Calculated properties

According to r2SCAN, La2Pd2Cu (space group Immm) has an elastic Debye temperature of 175.2 K.

According to PET-OMat-S (machine-learned potential), MnCo₄Te₆ (space group R3̄, No. 148) (remark: not the ground state) has an elastic Debye temperature of 257.6 K.

According to PET-OMat-S (machine-learned potential), RuRhNi3 (space group Cm) has an elastic Debye temperature of 454.0 K.

According to MACE-MPA-0+D3(BJ) (machine-learned potential), Al₆P₅Sb (space group C2, No. 5) has an elastic Debye temperature of 461.0 K.

At the SevenNet-0 (machine-learned potential) level, Rh₃Ru₅ (space group P2/m, No. 10) shows an elastic Debye temperature of 249.8 K.

At the SevenNet-0 (machine-learned potential) level, CaRu2SO5 (space group Cm) shows an elastic Debye temperature of 323.1 K.

According to PBEsol, SrZnGa₂Sn (space group Imm2, No. 44) has an elastic Debye temperature of 224.7 K.

At the WC level, AgZnPS4 (space group I-4) shows an elastic Debye temperature of 240.3 K.

At the PBEsol level, Rh₃GeBi₂ (space group Cmc2₁, No. 36) shows an elastic Debye temperature of 238.4 K.

At the PET-MAD-S 1.6 (machine-learned potential) level, Cu₃AuInSb (space group R3m, No. 160) shows an elastic Debye temperature of 162.8 K.

According to PBEsol, magnesium monosulfide (MgS) (space group Cmc2₁, No. 36) has an elastic Debye temperature of 347.9 K.

At the PBEsol level, Y2Se3S (space group P1) shows an elastic Debye temperature of 247.9 K.